Simulation summary

Task: estimate the GGA-PBE result for lithium niobite (LiNbO2) (ε_biax = +1% in the (0001) plane).
Answer: strain energy 2.788 meV/atom and mean in-plane stress (negative in compression) 4.968 GPa